Simulation summary

Task: estimate the G0W0@ωB97X-D3(BJ)//ωB97X-D3(BJ) result for gaseous GaCl2(PH3) (name: dichloro(phosphine)gallium) (remark: not checked against measurements).
Answer: binding energy of occupied level 13 (counted from the highest, with levels of like energy grouped) 15.5 eV, binding energy of occupied level 14 (counted from the highest, with levels of like energy grouped) 22.6 eV, binding energy of occupied level 15 (counted from the highest, with levels of like energy grouped) 24.0 eV, binding energy of occupied level 16 (counted from the highest, with levels of like energy grouped) 24.4 eV, binding energy of occupied level 17 (counted from the highest, with levels of like energy grouped) 26.6 eV and binding energy of occupied level 18 (counted from the highest, with levels of like energy grouped) 26.6 eV

Q: What does G0W0@ωB97X-D3(BJ)//ωB97X-D3(BJ) give for gaseous MoOCl (name: chlorooxomolybdenum) (remark: not checked against measurements)?
A: The binding energy of occupied level 13 (counted from the highest, with levels of like energy grouped) is 28.4 eV.

Q: What does G0W0@ωB97X-D3(BJ)//ωB97X-D3(BJ) give for gaseous RuBr2(CO)2 (name: dibromodicarbonylruthenium) (remark: not checked against measurements)?
A: The binding energy of occupied level 13 (counted from the highest, with levels of like energy grouped) is 23.5 eV and the binding energy of occupied level 14 (counted from the highest, with levels of like energy grouped) is 36.0 eV.

Task: estimate the G0W0@ωB97X-D3(BJ)//ωB97X-D3(BJ) result for gaseous HfCp(OH)3 (name: (cyclopentadienyl)trihydroxohafnium) (remark: not checked against measurements).
Answer: binding energy of occupied level 13 (counted from the highest, with levels of like energy grouped) 29.4 eV

Task: estimate the G0W0@ωB97X-D3(BJ)//ωB97X-D3(BJ) result for gaseous Mo(CF3)F5 (name: pentafluoro(trifluoromethyl)molybdenum) (remark: not checked against measurements).
Answer: binding energy of occupied level 13 (counted from the highest, with levels of like energy grouped) 24.1 eV, binding energy of occupied level 14 (counted from the highest, with levels of like energy grouped) 37.0 eV, binding energy of occupied level 15 (counted from the highest, with levels of like energy grouped) 37.9 eV and binding energy of occupied level 16 (counted from the highest, with levels of like energy grouped) 38.9 eV

Task: estimate the G0W0@ωB97X-D3(BJ)//ωB97X-D3(BJ) result for gaseous SnBr2I (name: dibromoiodotin) (remark: not checked against measurements).
Answer: binding energy of occupied level 13 (counted from the highest, with levels of like energy grouped) 16.2 eV, binding energy of occupied level 14 (counted from the highest, with levels of like energy grouped) 21.5 eV, binding energy of occupied level 15 (counted from the highest, with levels of like energy grouped) 24.0 eV and binding energy of occupied level 16 (counted from the highest, with levels of like energy grouped) 24.4 eV

Task: estimate the G0W0@ωB97X-D3(BJ)//ωB97X-D3(BJ) result for gaseous ReO(NMe2) (name: (dimethylamido)oxorhenium) (remark: not checked against measurements).
Answer: binding energy of occupied level 13 (counted from the highest, with levels of like energy grouped) 14.3 eV, binding energy of occupied level 14 (counted from the highest, with levels of like energy grouped) 14.9 eV, binding energy of occupied level 15 (counted from the highest, with levels of like energy grouped) 16.3 eV, binding energy of occupied level 16 (counted from the highest, with levels of like energy grouped) 16.6 eV, binding energy of occupied level 17 (counted from the highest, with levels of like energy grouped) 17.1 eV and binding energy of occupied level 18 (counted from the highest, with levels of like energy grouped) 21.1 eV

Task: estimate the G0W0@ωB97X-D3(BJ)//ωB97X-D3(BJ) result for gaseous TiF4(NCMe) (name: (acetonitrile)tetrafluorotitanium) (remark: not checked against measurements).
Answer: binding energy of occupied level 13 (counted from the highest, with levels of like energy grouped) 30.3 eV and binding energy of occupied level 14 (counted from the highest, with levels of like energy grouped) 35.5 eV

Task: estimate the G0W0@ωB97X-D3(BJ)//ωB97X-D3(BJ) result for gaseous RhCp(CO)(OH2) (name: aqua(carbonyl)(cyclopentadienyl)rhodium) (remark: not checked against measurements).
Answer: binding energy of occupied level 13 (counted from the highest, with levels of like energy grouped) 16.3 eV, binding energy of occupied level 14 (counted from the highest, with levels of like energy grouped) 17.4 eV, binding energy of occupied level 15 (counted from the highest, with levels of like energy grouped) 17.8 eV, binding energy of occupied level 16 (counted from the highest, with levels of like energy grouped) 17.8 eV, binding energy of occupied level 17 (counted from the highest, with levels of like energy grouped) 17.9 eV and binding energy of occupied level 18 (counted from the highest, with levels of like energy grouped) 20.0 eV